crystal & symmetry & functional & result \\
\hline
Ge$_{3}$SeS$_{2}$ & P2$_{1}$/m & r²SCAN+rVV10 & ⟨V$_{Bader}$⟩(Ge) 18.3 Å³; ⟨V$_{Bader}$⟩(Se) 26.6 Å³; ⟨V$_{Bader}$⟩(S) 24.3 Å³ \\
Ta2WMo6 & C2/m & r²SCAN & ⟨V$_{Bader}$⟩(Ta) 15.0 Å³; ⟨V$_{Bader}$⟩(W) 17.8 Å³; ⟨V$_{Bader}$⟩(Mo) 16.2 Å³ \\
Ca$_{2}$Ni$_{2}$Ga intermetallic & C2/c & r²SCAN & ⟨V$_{Bader}$⟩(Ca) 14.3 Å³; ⟨V$_{Bader}$⟩(Ni) 21.5 Å³; ⟨V$_{Bader}$⟩(Ga) 23.6 Å³ \\
C$_{13}$H$_{17}$BrN$_{2}$O & P2$_{1}$ & r²SCAN+rVV10 & ⟨V$_{Bader}$⟩(C) 9.2 Å³; ⟨V$_{Bader}$⟩(H) 6.4 Å³; ⟨V$_{Bader}$⟩(O) 14.3 Å³; ⟨V$_{Bader}$⟩(N) 13.4 Å³; ⟨V$_{Bader}$⟩(Br) 40.5 Å³ \\
Ta$_{3}$Al$_{2}$N (tantalum aluminum nitride) & P4$_{1}$32 & r²SCAN & ⟨V$_{Bader}$⟩(Ta) 16.6 Å³; ⟨V$_{Bader}$⟩(Al) 13.1 Å³; ⟨V$_{Bader}$⟩(N) 10.0 Å³ \\
Bi$_{3}$O$_{3}$(AsO$_{4}$) & R3m & r²SCAN & ⟨V$_{Bader}$⟩(Bi) 20.1 Å³; ⟨V$_{Bader}$⟩(As) 7.5 Å³; ⟨V$_{Bader}$⟩(O) 14.7 Å³ \\
Rh$_{4}$GaSb (rhodium gallium antimonide) & Cmcm & r²SCAN & ⟨V$_{Bader}$⟩(Rh) 15.5 Å³; ⟨V$_{Bader}$⟩(Ga) 11.2 Å³; ⟨V$_{Bader}$⟩(Sb) 15.8 Å³ \\
ZnSnO$_{2}$ (zinc tin oxide) & C2/m & r²SCAN & ⟨V$_{Bader}$⟩(Zn) 11.2 Å³; ⟨V$_{Bader}$⟩(Sn) 22.1 Å³; ⟨V$_{Bader}$⟩(O) 13.9 Å³ \\
Pd4AgAl & P4/mmm & r²SCAN & ⟨V$_{Bader}$⟩(Pd) 17.2 Å³; ⟨V$_{Bader}$⟩(Ag) 15.7 Å³; ⟨V$_{Bader}$⟩(Al) 5.2 Å³ \\
tetragonal CrB & I41/amd & r²SCAN & ⟨V$_{Bader}$⟩(Cr) 8.6 Å³; ⟨V$_{Bader}$⟩(B) 7.8 Å³ \\
Ba3PtSe2 & Immm & r²SCAN+rVV10 & ⟨V$_{Bader}$⟩(Ba) 27.8 Å³; ⟨V$_{Bader}$⟩(Pt) 41.3 Å³; ⟨V$_{Bader}$⟩(Se) 41.8 Å³ \\
CaFe$_{2}$AmO$_{6}$ (calcium iron americium oxide) & P2$_{1}$ & r²SCAN+U & ⟨V$_{Bader}$⟩(Ca) 11.4 Å³; ⟨V$_{Bader}$⟩(Fe) 7.5 Å³; ⟨V$_{Bader}$⟩(Am) 15.2 Å³; ⟨V$_{Bader}$⟩(O) 12.3 Å³ \\
PbAmF$_{7}$ (lead americium fluoride) & P2$_{1}$ & r²SCAN & ⟨V$_{Bader}$⟩(Pb) 13.3 Å³; ⟨V$_{Bader}$⟩(Am) 16.8 Å³; ⟨V$_{Bader}$⟩(F) 16.0 Å³ \\
C$_{18}$H$_{14}$N$_{2}$O$_{5}$ & Cmc2$_{1}$ & r²SCAN+rVV10 & ⟨V$_{Bader}$⟩(C) 9.2 Å³; ⟨V$_{Bader}$⟩(H) 5.9 Å³; ⟨V$_{Bader}$⟩(O) 15.7 Å³; ⟨V$_{Bader}$⟩(N) 16.1 Å³ \\
Y3Rh2PtSn3 & P-62m & r²SCAN & ⟨V$_{Bader}$⟩(Y) 15.3 Å³; ⟨V$_{Bader}$⟩(Rh) 25.7 Å³; ⟨V$_{Bader}$⟩(Pt) 24.2 Å³; ⟨V$_{Bader}$⟩(Sn) 23.2 Å³ \\
LaY$_{2}$Al$_{9}$ intermetallic & R$\bar{3}$m & r²SCAN & ⟨V$_{Bader}$⟩(La) 23.6 Å³; ⟨V$_{Bader}$⟩(Y) 17.2 Å³; ⟨V$_{Bader}$⟩(Al) 20.1 Å³ \\
SrPb3Se4 & I4/mmm & r²SCAN+rVV10 & ⟨V$_{Bader}$⟩(Sr) 19.3 Å³; ⟨V$_{Bader}$⟩(Pb) 25.9 Å³; ⟨V$_{Bader}$⟩(Se) 34.4 Å³ \\
Ta2VPt & Ama2 & r²SCAN & ⟨V$_{Bader}$⟩(Ta) 15.3 Å³; ⟨V$_{Bader}$⟩(V) 11.2 Å³; ⟨V$_{Bader}$⟩(Pt) 22.9 Å³ \\
TaVS$_{4}$ (tantalum vanadium sulfide) & P2/m & r²SCAN+rVV10 & ⟨V$_{Bader}$⟩(Ta) 11.6 Å³; ⟨V$_{Bader}$⟩(V) 9.1 Å³; ⟨V$_{Bader}$⟩(S) 24.2 Å³ \\
Ce$_{2}$AtBr$_{5}$ & Pm & r²SCAN+U & ⟨V$_{Bader}$⟩(Ce) 20.9 Å³; ⟨V$_{Bader}$⟩(At) 50.2 Å³; ⟨V$_{Bader}$⟩(Br) 35.0 Å³ \\
Sc2Mn17C2 & C2/m & r²SCAN & ⟨V$_{Bader}$⟩(Sc) 11.9 Å³; ⟨V$_{Bader}$⟩(Mn) 14.4 Å³; ⟨V$_{Bader}$⟩(C) 12.2 Å³ \\
CsRuTeO$_{6}$ & Imma & r²SCAN & ⟨V$_{Bader}$⟩(Cs) 33.5 Å³; ⟨V$_{Bader}$⟩(Ru) 9.7 Å³; ⟨V$_{Bader}$⟩(Te) 8.5 Å³; ⟨V$_{Bader}$⟩(O) 13.3 Å³ \\
Sc$_{2}$MgPt$_{9}$ intermetallic & P4/mmm & r²SCAN & ⟨V$_{Bader}$⟩(Sc) 9.0 Å³; ⟨V$_{Bader}$⟩(Mg) 5.0 Å³; ⟨V$_{Bader}$⟩(Pt) 18.2 Å³ \\
Cu$_{2}$PdAlSe$_{4}$ (copper palladium aluminum selenide) & I$\bar{4}$2m & r²SCAN & ⟨V$_{Bader}$⟩(Cu) 14.5 Å³; ⟨V$_{Bader}$⟩(Pd) 21.3 Å³; ⟨V$_{Bader}$⟩(Al) 6.5 Å³; ⟨V$_{Bader}$⟩(Se) 28.9 Å³ \\